When NbTa$_2$C$_2$ (No. 166) is calculated with r²SCAN, the volume is 12.8 Å³ per atom.